{"compound": "Mg3Si6P8", "space_group": "P4332", "system": "Si vacancy, in the growth that favours it most", "method": "r²SCAN with HSE06 band edges", "remark": "further charges may be stable", "ΔH_f (E_F = E_VBM + E_g/2) [eV]": 1.75}